Computed values

According to LAK, TiNbAl$_{6}$ [Cmme] (P = 8 GPa) (remark: doubtful) has a refractive index at 589 nm of 4.654.

At the DFT-r2SCAN level, Cu$_{10}$AlSn [P$\bar{6}$2m] (remark: doubtful) shows a refractive index at 589 nm of 1.119.

At the TPSS level, IrRh$_{2}$Pt$_{12}$ [I4/m] (P = 20 GPa) (remark: doubtful) shows a refractive index at 589 nm of 2.110.

At the mTASK level, K2SnSeTe [P21/m] shows a refractive index at 589 nm of 3.160, a 589 nm extinction coefficient of 1.083, a refractive index at 193 nm of 1.648 and a 193 nm extinction coefficient of 1.132.